Computed values

| formula | symmetry | functional | result |
|---|---|---|---|
| Li2MnSbSe4 | P2/m, #10 | r²SCAN | local magnetic moment on Mn 4.22 μB |
| Zr10NiSnSb4 | I422, #97 | r²SCAN | volume per atom 22 Å^3/atom |